DFT results

| Compound | Space group | System | Functional | Remark | Result |
|---|---|---|---|---|---|
| ordered PbZr₀.₅Ti₀.₅O₃ | Amm2, #38 | under biaxial strain of -0.75% in the (001) plane | DFT-PBE | doubtful | hole mass (harmonic mean over directions) 0.616 m_e |
| SiCO₄ | C222₁, #20 | under uniaxial strain of -1.2% in the [001] direction | DFT-PBEsol | - | hole mass (harmonic mean over directions) 1.905 m_e; energy relative to the unstrained cell 0.624 meV/atom; uniaxial stress, positive in tension -1.192 GPa |
| TiSiC2 | P63mc | - | DFT-PBE | doubtful | hole mass (harmonic mean over directions) 1.635 m_e |
| AlMgLiF₆ | P312, #149 | - | DFT-PBEsol | doubtful | hole mass (harmonic mean over directions) 2.323 m_e |
| AsGa4AlN6 | P3m1 | - | DFT-PBE | doubtful: the gap is so narrow that the bands may be inverted | hole mass (harmonic mean over directions) 2.739 m_e |
| In₄Si₃O₁₂ | I-43d, #220 | - | DFT-PBE | doubtful | hole mass (harmonic mean over directions) 7.672 m_e |
| Sc2Ga3Al3N8 | Pm | - | DFT-PBE | - | hole mass (harmonic mean over directions) 0.673 m_e |
| GaInSc₄N₆ | C2/m, #12 | under biaxial strain of -4.5% in the (001) plane | DFT-PBE | doubtful | hole mass (harmonic mean over directions) 0.397 m_e |
| ordered RuGe₀.₂₅Si₀.₇₅ | R3, #146 | - | revTPSS | doubtful: the gap is so narrow that the bands may be inverted | hole mass (harmonic mean over directions) 1.514 m_e |
| zirconium tetrachloride | P2/c, #13 | under uniaxial strain of -4.5% in the [010] direction | DFT-r2SCAN | doubtful | hole mass (harmonic mean over directions) 1.697 m_e |
| ZnMg₂O₃ | P3m1, #156 | ε_biax = -2.4% in the (0001) plane, all other strains zero | mBJ | - | hole mass (harmonic mean over directions) 1.449 m_e |
| hafnium germanate | P-4m2, #115 | - | SCAN | doubtful | hole mass (harmonic mean over directions) 1.549 m_e |
| GeSc₄Te₇ | P-3m1, #164 | under biaxial strain of -0.8% in the (0001) plane | vdW-DF-cx | - | hole mass (harmonic mean over directions) 0.354 m_e; energy relative to the unstrained cell 0.796 meV/atom; mean in-plane stress, positive in tension -0.560 GPa |
| ordered W₀.₅Mo₀.₅O₃ | P2₁, #4 | - | DFT-PBEsol | doubtful: this method may have relaxed the cell to another structure than the given one | hole mass (harmonic mean over directions) 1.676 m_e |
| ordered Ge₀.₅Si₀.₅C | P-4m2, #115 | under biaxial strain of -2.25% in the (001) plane | DFT (LDA) | - | hole mass (harmonic mean over directions) 0.430 m_e; energy relative to the unstrained cell 15.05 meV/atom; mean in-plane stress, positive in tension -9.931 GPa |
| Ge₂SbS₂I₃ | Cmcm, #63 | - | DFT-PBEsol | doubtful | hole mass (harmonic mean over directions) 1.564 m_e |
| ordered GaSe₀.₅S₀.₅ | P6₃mc, #186 | - | DFT-r2SCAN | - | hole mass (harmonic mean over directions) 0.362 m_e |
| Y₂BeP₂S | P-6m2, #187 | - | revTPSS | - | hole mass (harmonic mean over directions) 0.482 m_e |
| Mo2SeS3 | P3m1 | +1.6% biaxial strain in the (0001) plane | GFN1-xTB (tight binding) | doubtful: it relaxed to a cell whose proportions differ from the given one's by over 8% | hole mass (harmonic mean over directions) 1.210 m_e; energy relative to the unstrained cell 5.100 meV/atom; mean in-plane stress, positive in tension 2.698 GPa |
| SnSSe | - | sheet, -0.8% biaxial strain in its plane | DFT-PBE | - | hole mass (harmonic mean over directions) 0.362 m_e; energy relative to the unstrained cell 1.332 meV/atom; mean in-plane stress, positive in tension -0.650 N/m |
| HSe | P41212 | - | r2SCAN+D3(BJ) | - | hole mass (harmonic mean over directions) 1.673 m_e; shear modulus (Hill average) 5.27 GPa; Young's modulus (Hill average) 13.67 GPa; elastic constant C11 15.67 GPa; elastic constant C12 9.09 GPa |
| Ti₂La₃N₃O₄ | I-4m2, #119 | uniaxial [001] strain of -1.5%, laterally clamped | DFT-PBEsol | - | hole mass (harmonic mean over directions) 0.530 m_e; energy relative to the unstrained cell 2.977 meV/atom; uniaxial stress, positive in tension -4.669 GPa |
| La2AlGaO6 | R-3 | at 10 GPa | DFT-PBE | doubtful | hole mass (harmonic mean over directions) 1.278 m_e |
| CrNaSe₂ | R-3m, #166 | - | DFT-PBE | doubtful | hole mass (harmonic mean over directions) 4.156 m_e |
| B-tantalum pentoxide | - | at 4 GPa | DFT-r2SCAN | doubtful | hole mass (harmonic mean over directions) 4.745 m_e |
| lead(II) oxide | - | 2D slab, uniaxial ΔL/L0 = -1.2% along the in-plane direction orthogonal to a shortest lattice vector | DFT-r2SCAN | - | hole mass (harmonic mean over directions) 1.530 m_e; energy relative to the unstrained cell 0.451 meV/atom; uniaxial stress, positive in tension -0.235 N/m |
| LaScSi2O7 | C2 | +2.4% biaxial strain in the (010) plane | SCAN | - | hole mass (harmonic mean over directions) 2.352 m_e; energy relative to the unstrained cell 11.21 meV/atom; mean in-plane stress, positive in tension 6.072 GPa |
| Na₃HF₂ | C2/m, #12 | uniaxial [100] strain of +1.6%, laterally clamped | rev-vdW-DF2 | doubtful | hole mass (harmonic mean over directions) 3.116 m_e |
| CaSrHfSnO6 | Pmmm | - | DFT-r2SCAN | doubtful | hole mass (harmonic mean over directions) 1.210 m_e |
| SnCSi₂O₈ | C2, #5 | under biaxial strain of -1.5% in the (001) plane | DFT-PBEsol | doubtful | hole mass (harmonic mean over directions) 3.373 m_e |
| CdGeBr₆ | R3, #146 | - | DFT (LDA) | - | hole mass (harmonic mean over directions) 1.009 m_e |
| ordered Sn₀.₇₅Ge₀.₂₅O₂ | C2/m, #12 | under biaxial strain of +1.5% in the (001) plane | DFT-PBEsol | - | hole mass (harmonic mean over directions) 1.531 m_e; energy relative to the unstrained cell 4.100 meV/atom; mean in-plane stress, positive in tension 4.016 GPa |